rev-vdW-DF2//r2SCAN+rVV10 predicts that HfBr$_4$ on an a-SiO$_2$ surface with an OH density of 4.1 nm⁻² (associative (non-dissociative) adsorption at 0.69 nm⁻²) (remark: the same calculation in r2SCAN+rVV10 missed its lab check; distant slab atoms move, so it may depend on the cell's size; one small patch, and a learned potential made the glass; the surface is metastable, as it has a lower form) has an adsorption energy (negative if bound) of -0.95 eV.

HSE06-D3//r2SCAN+rVV10 gives HNEt2 adsorbed on Si(100)-(2×1), with one Cl on each dimer atom (associative (non-dissociative) adsorption at 0.85 nm⁻²) (remark: not checked against measurements) an adsorption energy (negative if bound) of -0.36 eV.

HSE06-D3//r2SCAN+rVV10 gives H$_2$O$_2$ precursor or reactant on an unpassivated α-Al$_2$O$_3$(0001) surface (associative (non-dissociative) adsorption at 0.73 nm⁻²) an adsorption energy (negative if bound) of -1.51 eV.

RPBE//rev-vdW-DF2 gives MoO2(acac)2 adsorbed on Mo(110) precovered with 11.4 Si per nm² (1.75 nm² cell, acac: acetylacetonate) (remark: the same calculation in rev-vdW-DF2 missed its lab check on clean surfaces) an adsorption energy (negative if bound) of -1.62 eV.